First-principles data

Formula  System  Method  Remark  Result
bare GaN (10-10) substrate  surface Ga atom (bonded to H and 3 N; 0.1 Å above the adsorbate-free surface's top heavy atom) beside reacted GeH4 (split into GeH3 (on N) and H (on Ga)), coverage 1.01 × 10¹⁴ cm⁻²  HSE06 ΔSCF on r²SCAN+rVV10 geometries  its lab check passed, but had no case like this; its calibration, in a metal, may not carry over; other products may be lower  core-level Ga 2p3/2 binding energy (from the vacuum level of the adsorbate-free surface, calibrated to one measured line) 1121.88 eV
amorphous ternary oxide containing indium and gallium in a mole ratio of 2 to 1  H atom (of a hydroxyl; nearest O at 0.994 and 1.70 Å; its O has In at 2.24 Å (which has 3 O), In at 2.29 Å (5 O), In at 2.33 Å (7 O)) at interstitial H (charge -1; as a hydroxyl; nearest metals In at 2.6 Å, In at 2.6 Å, In at 2.6 Å, Ga at 2.8 Å and In at 2.9 Å)  DFT-r2SCAN  such values missed their lab check, which had only other elements; a learned potential made the glass; it may ionize in a larger cell; metals trap two of the electrons, and in HSE06 such forms are almost never as stable as charge +1  quadrupole coupling C_Q of ²H 0.208 MHz; field-gradient asymmetry η 0.05